| Compound | Symmetry | Theory | c44 [GPa] | VRH Poisson's ratio | Empirically estimated Vickers hardness [GPa] | Polycrystalline P-wave velocity [km/s] | Transverse sound velocity v_t of the polycrystalline aggregate [km/s] | Debye temperature derived from elastic moduli [K] |
|---|---|---|---|---|---|---|---|---|
| Al2NP | P3m1 | GGA-PBEsol | 48.86 | 0.295 | 8.382 | 8.336 | 4.494 | 606.3 |